When ScHf3Ir12 in P4/mmm is calculated with DFT (r2SCAN), the states at Fermi level with spin-orbit coupling is 0.82 per eV per atom and the cohesive energy with spin-orbit coupling is 6.96 eV/atom.
We ran r2SCAN+U shifted to the HSE06 gap on SrCeInCl6 in P-31c and found that its onset of direct absorption at 1 per μm is 5.38 eV, its theoretical onset above band gap is 0.93 eV, its onset of direct absorption at 10 per μm is 6.71 eV, its direct absorption at 589 nm is 0.00 per μm and its efficiency of an ideal solar cell 0.5 μm thick by direct absorption is 0.0 %.
When Sr2Mg5Au3 in Cmc21 is calculated with DFT (r2SCAN), the mean Bader basin volume (Sr) is 20.1 Å³, the mean Bader basin volume (Mg) is 11.2 Å³ and the mean Bader basin volume (Au) is 48.3 Å³.
We ran r2SCAN+rVV10 on ScPSe2S2 in P-1 and found that its elastic constant (C45) is 0.7 GPa, its elastic constant (C46) is -1.4 GPa and its elastic constant (C56) is 3.0 GPa.
When Ba3Mn2ZrO9 in P63/mmc is calculated with r2SCAN+U, the nearest neighbours (Mn–O) is 1.91 Å, the nearest neighbours (Zr–O) is 2.09 Å and the nearest neighbours (Ba–O) is 2.87 Å.
We ran DFT (r2SCAN) on Ba2LaF7 in Cm and found that its electrons per atom (filled shells, Ba 5p) is 5.9, its band centre from the valence band top (filled shells, Ba 5p) is -8.86 eV, its electrons per atom (filled shells, La 5d) is 0.9, its band centre from the valence band top (filled shells, La 5d) is -2.66 eV, its electrons per atom (filled shells, La 4f) is 0.2 and its band centre from the valence band top (filled shells, La 4f) is -1.92 eV.
When Sn$_{2}$BrCl$_{3}$ in C2/m is calculated with r2SCAN+rVV10, the mean Bader charge (Sn) is 1.29 e, the mean Bader charge (Br) is -0.59 e and the mean Bader charge (Cl) is -0.66 e.
When HgMn$_{4}$Br$_{8}$ in R$\bar{3}$m is calculated with r2SCAN+U+rVV10, the electron density of states mass is 4.4 m_e, the effective density of conduction states at 300 K is 2.3e+20 per cm³, the distance to the next conduction band of its spin is 0.00 eV, the distance to the conduction bottom of the other spin is 0.61 eV, the hole mass is 1.4 m_e and the hole density of states mass is 2.5 m_e.
When La$_{2}$Fe$_{2}$C$_{2}$N in C2/m is calculated with DFT (r2SCAN), the field gradient Vzz (La) is 11.7 ×10²¹ V/m², the field gradient's asymmetry (La) is 0.64, the quadrupole coupling size (La) is 58.2 MHz, the highest NQR line (La) is 11.9 MHz, the field gradient Vzz (Fe) is 2.82 ×10²¹ V/m² and the field gradient's asymmetry (Fe) is 0.41.
We ran r2SCAN+rVV10 on Rb$_{2}$Ag$_{2}$ZrTeS$_{3}$ in P1 and found that its energy above hull is 83 meV/atom, its cohesive energy is 3.97 eV/atom, its density is 4.49 g/cm³ and its formation energy with spin-orbit coupling is -1.107 eV/atom.
When SrRuO$_{3}$ in P6$_{3}$/mmc is calculated with hybrid DFT (HSE06), the sizes of the largest moments within atomic spheres (Ru) is 0.95 μB and the sizes of the largest moments within atomic spheres (O) is 0.17 μB. In experiments on SrRuO3 (perovskite, Pnma), the ordered moment is 1.4 μB (for Ru, neutron diffraction).
We ran r2SCAN+rVV10 on C$_{20}$H$_{40}$CuN$_{6}$O$_{6}$ in P$\bar{1}$ and found that its electrons per atom (filled shells, C 2p) is 2.9, its band centre from the valence band top (filled shells, C 2p) is -5.73 eV, its electrons per atom (filled shells, O 2p) is 4.5 and its band centre from the valence band top (filled shells, O 2p) is -4.08 eV.
We ran DFT (r2SCAN) on VMnIr2 in P4/mmm and found that its site moments (V) is -1.10 μB, its site moments (Mn) is 3.15 μB and its site moments (Ir) is -0.04 μB.
When SmPO4 in P21/c is calculated with DFT (r2SCAN) (remark: 4f levels left out), the energy above hull is 0.0 meV/atom and the density is 5.72 g/cm³.
We ran DFT (r2SCAN) on LaIr$_{4}$Ge$_{2}$ in P4$_{2}$/mnm and found that its mean Bader basin volume (La) is 19.6 Å³, its mean Bader basin volume (Ir) is 18.1 Å³ and its mean Bader basin volume (Ge) is 13.6 Å³.
When CaMoF$_{6}$ in R$\bar{3}$ is calculated with r2SCAN+U, the mean Bader charge (Ca) is 1.72 e, the mean Bader charge (Mo) is 2.67 e and the mean Bader charge (F) is -0.73 e.